Computed values

DFT-r2SCAN run on alpha-Pt₃Nb (100), 4.6 Å slab finished: workfunction = 5.31 eV
DFT-PBEsol run on ZnMg₄Ca₂ (0001) [R3̄m, rhombohedral], 22.2 Å slab finished: workfunction = 3.83 eV
DFT-r2SCAN run on Zn₃YCa₂ (110) [P4/mmm, tetragonal], 7.6 Å slab finished: workfunction = 3.30 eV
HISS run on AlIrMo, (001) film, ~11 Å slab cut parallel to {10-10} of the hexagonal parent structure, with Ge occupying the outermost Al sites finished: workfunction = 5.32 eV